| Crystal | Space group | Functional | Remark | ΔH_mix relative to BaAg3Sn (I4mm) and BaAg3Pb (I4mm) [meV atom⁻¹] |
|---|---|---|---|---|
| Ba2Ag6SnPb | No. 38 | PBEsol | doubtful: the cell and its end members may not have kept one structure | -4.127 |